First-principles data

compound, case, theory, remark, "E_seg^FS of an interstitial solute from bulk Rh, solute kept at its as-cleaved position (negative = bound) [eV]"
O at the Σ3 symmetric tilt boundary with (112) boundary plane and [1-10] tilt axis in fcc Rh, 0.71 nm² per solute atom, r2SCAN meta-GGA, not checked against measurements, -3.05